Calculated properties

With HSE, we obtain for a Ge_As center (site 2 of 3) in In6N2PAs3 (P1, triclinic) (1-in-6 replacement) a ΔE_sub of 1.31 eV.
Calculations on a Te_Se center (site 1 of 6) in a sheet of ordered W0.2Mo0.8S0.8Se1.2 (1-in-12 replacement) with HSE yield a ΔE_sub of 0.74 eV.